Calculated properties

Calculations on the reaction PH3(g) → PH2* + H* (dissociative adsorption) at the two atoms of the upper terrace's last dimer (bare Si and bare Si) on bare Si(001)-(2×1) surface with rebonded SB steps (surface supercell of 4.73 nm²) with RPBE//r2SCAN+rVV10 (remark: r2SCAN+rVV10 missed its lab check on barriers; a bare dimer is flat rather than buckled in some state; the steps were kept buckled, though a level form with spins is lower in some methods) yield an activation barrier relative to the adsorbed state of 0.71 eV and a ΔE_TS with reactants at infinite separation as reference of -0.03 eV.